Calculated properties

Q: What does phonons at Γ and the response to a field (r²SCAN+rVV10) give for BiGa2Se4 [P4/nnc] (temperature: 900, bands: hse06, carriers: electrons, doping: 19)?
A: The static permittivity entered in the AMSET transport calculation is 16.1 and the effective polar phonon frequency in energy units is 21 meV.

Q: What does phonons at Γ and the response to a field (r²SCAN) give for GeSe2 [I-42d]?
A: The static permittivity entered in the AMSET transport calculation is 9.3 and the effective polar phonon frequency in energy units is 21 meV.

Q: What does phonons at Γ and the response to a field (r²SCAN+rVV10) give for Mg3Te2Se [Cmc21] (temperature: 600, bands: hse06, carriers: holes, doping: 19)?
A: The static permittivity entered in the AMSET transport calculation is 7.2 and the effective polar phonon frequency in energy units is 38 meV.

Q: What does phonons at Γ and the response to a field (r²SCAN) give for Be2Ge2AsP3 [C2]?
A: The static permittivity entered in the AMSET transport calculation is 11.1 and the effective polar phonon frequency in energy units is 43 meV.

Task: estimate the phonons at Γ and the response to a field (r²SCAN) result for Ga2AlN3 [Cmc21] (temperature: 600, bands: hse06, carriers: holes, doping: 19).
Answer: static permittivity entered in the AMSET transport calculation 9.3 and effective polar phonon frequency in energy units 96 meV

Q: What does phonons at Γ and the response to a field (r²SCAN) give for RaTa8O14 [Pbam] (temperature: 600, bands: hse06, carriers: holes, doping: 19)?
A: The static permittivity entered in the AMSET transport calculation is 24.4 and the effective polar phonon frequency in energy units is 57 meV.

Task: estimate the phonons at Γ and the response to a field (r²SCAN) result for AgCuInGaTe4 [I-4].
Answer: static permittivity entered in the AMSET transport calculation 13.3 and effective polar phonon frequency in energy units 21 meV

Task: estimate the phonons at Γ and the response to a field (r²SCAN+rVV10) result for CdI2-type SnSe2 (temperature: 600, carriers: holes, doping: 19).
Answer: static permittivity entered in the AMSET transport calculation 16.6 and effective polar phonon frequency in energy units 27 meV

Task: estimate the phonons at Γ and the response to a field (r²SCAN+rVV10) result for CdZn2O3 [Cc].
Answer: static permittivity entered in the AMSET transport calculation 10.6 and effective polar phonon frequency in energy units 63 meV

Q: What does phonons at Γ and the response to a field (r²SCAN+rVV10) give for Cu2MgGeTe4 [I-42m]?
A: The static permittivity entered in the AMSET transport calculation is 13.9 and the effective polar phonon frequency in energy units is 28 meV.

Task: estimate the phonons at Γ and the response to a field (r²SCAN) result for K2MoO4 [C2/m].
Answer: static permittivity entered in the AMSET transport calculation 7.2 and effective polar phonon frequency in energy units 29 meV

Q: What does phonons at Γ and the response to a field (r²SCAN+rVV10) give for Cd4TeSe3 [I-42m] (temperature: 300, bands: hse06, carriers: electrons, doping: 19)?
A: The static permittivity entered in the AMSET transport calculation is 10.1 and the effective polar phonon frequency in energy units is 24 meV.

Q: What does phonons at Γ and the response to a field (r²SCAN+rVV10) give for MgHgCd2Se4 [I-42m]?
A: The static permittivity entered in the AMSET transport calculation is 11.1 and the effective polar phonon frequency in energy units is 19 meV.

Q: What does phonons at Γ and the response to a field (r²SCAN+rVV10) give for In2Te2S [Cc] (temperature: 600, bands: hse06, carriers: electrons, doping: 19)?
A: The static permittivity entered in the AMSET transport calculation is 12.3 and the effective polar phonon frequency in energy units is 18 meV.

Q: What does phonons at Γ and the response to a field (r²SCAN) give for Zn2TeSe [I-42d]?
A: The static permittivity entered in the AMSET transport calculation is 10.2 and the effective polar phonon frequency in energy units is 28 meV.

Q: What does phonons at Γ and the response to a field (r²SCAN+rVV10) give for AlSiCN [Pmn21] (temperature: 900, bands: hse06, carriers: holes, doping: 19)?
A: The static permittivity entered in the AMSET transport calculation is 9.4 and the effective polar phonon frequency in energy units is 115 meV.

Q: What does phonons at Γ and the response to a field (r²SCAN+rVV10) give for As2TeSe2 [C2/m]?
A: The static permittivity entered in the AMSET transport calculation is 73.3 and the effective polar phonon frequency in energy units is 18 meV.

Task: estimate the phonons at Γ and the response to a field (r²SCAN) result for Ag2InAlSe2S2 [C2].
Answer: static permittivity entered in the AMSET transport calculation 9.3 and effective polar phonon frequency in energy units 26 meV

Q: What does phonons at Γ and the response to a field (r²SCAN+rVV10) give for RbSn3As3 [Pnma] (temperature: 900, bands: hse06, carriers: holes, doping: 19)?
A: The static permittivity entered in the AMSET transport calculation is 14.5 and the effective polar phonon frequency in energy units is 15 meV.

Q: What does phonons at Γ and the response to a field (r²SCAN+rVV10) give for Rb2CuTaTe4 [Fddd] (temperature: 600, bands: hse06, carriers: electrons, doping: 19)?
A: The static permittivity entered in the AMSET transport calculation is 8.1 and the effective polar phonon frequency in energy units is 10 meV.